DFT results

Task: estimate the DD-PBE0 on HSE06 geometries result for a vacancy–vacancy defect pair (v_O–v_O) in cubic Y2O3 (charge +1, spin 1/2, about C2 symmetry, nucleus: Y with 4 O at 2.23 to 2.24 Å, with the most spin) (remark: hardly checked against measurements for such a metal; the orbital term is left out, and may be large; the isotropic part lacks core polarization).
Answer: isotropic ⁸⁹Y hyperfine coupling a 17.4 MHz and axial ⁸⁹Y hyperfine coupling b (A∥ = a + 2b) -6.34 MHz